Computed values

According to r2SCAN meta-GGA, LaNi12 (I4/mmm) has an avg. Bader charge (La) of 1.49 e and an avg. Bader charge (Ni) of -0.12 e.
At the r2SCAN + spin-orbit coupling level, KPH2S4 (I222) shows a VB spin splitting of 0.00 meV and a conduction-band spin splitting of 0.00 meV.
According to r2SCAN meta-GGA, In3Ga (P4/mmm) has a mean atomic volume of 24.2 Å^3/atom.
At the r2SCAN meta-GGA level, BiAg3F7 (Cm, monoclinic) shows an energy above hull (E_hull) of 39 meV atom⁻¹, an E_coh of 3.25 eV atom⁻¹, a theoretical density of 6.42 g/cm3 and a formation energy per atom including spin-orbit coupling of -1.652 eV atom⁻¹.
At the r2SCAN+rVV10 level, RhAsCl2 (P3m1) shows a m*_DOS (electrons) of 1.0 m_e, an effective DOS Nc (T = 300 K) of 2.6e+19 cm^-3, an energy distance from the lowest conduction band to the next of 1.16 eV, an effective hole mass of 1.9 m_e, a mdh* of 6.6 m_e and a valence-band effective DOS at 300 K of 4.3e+20 cm^-3.
According to HSE06 hybrid DFT, MgCo2V2O8 (C2/m) has a largest absolute integrated magnetization in any Co atomic sphere of 2.61 Bohr magnetons.
According to r2SCAN meta-GGA, Zr2Pd3Si4 (Cmce) has a ΔHf of -0.75 eV atom⁻¹.
At the r2SCAN+rVV10 level, KNa2TlI4 (P2/m) shows an avg. Bader charge (K) of 0.82 e, an avg. Bader charge (Na) of 0.87 e, an avg. Bader charge (Tl) of 0.58 e and an avg. Bader charge (I) of -0.79 e.
At the r2SCAN + spin-orbit coupling level, C16H12Cl4N2 (P2_1/c, monoclinic) shows a VB spin splitting of 0.00 meV, a valence-band linear Rashba/Dresselhaus spin-splitting coefficient of 0.00 eV Å, a conduction-band spin splitting of 0.00 meV and a spin-splitting parameter α of the conduction band of 0.00 eV Å.
According to r2SCAN meta-GGA, Bi2Au6Sr (Immm, orthorhombic) has a magnitude of the Bi quadrupole coupling constant of 400 MHz and a highest nuclear quadrupole resonance frequency of bismuth of 63.5 MHz.
According to r2SCAN+rVV10, Np3Tl3NaS8 (R-3m, rhombohedral) has an energy above hull (E_hull) of 72 meV atom⁻¹, an E_coh of 4.52 eV atom⁻¹, a theoretical density of 6.51 g/cm3 and a formation energy per atom including spin-orbit coupling of -1.316 eV atom⁻¹.
According to r2SCAN+rVV10, the 119Sn Mössbauer resonance in SnInBiBr6 (P-31c, trigonal) has a chemical isomer shift of tin relative to SnO2 or CaSnO3 of 4.26 mm/s, a Sn quadrupole splitting of -0.06 mm/s, an electric field gradient Vzz at Sn of 0.71 ×10²¹ V/m² and an EFG asymmetry (Sn) of 0.00.